Computed values

| crystal | symmetry | method | optical dielectric constant | lowest optical phonon frequency ω_opt(Γ) [cm-1] | max. Gamma-point phonon frequency (incl. LO/TO splitting) [cm-1] |
|---|---|---|---|---|---|
| tetragonal Y2O2Te (yttrium oxytelluride) | I4/mmm | r²SCANh | 6.00 | 67 | 575 |